Computed values

Task: estimate the GGA-PBEsol result for Cu2SiSe3 [#44] (P = 0.5 GPa).
Answer: lowest optical phonon at the zone centre (negative if imaginary) 50.87 cm⁻¹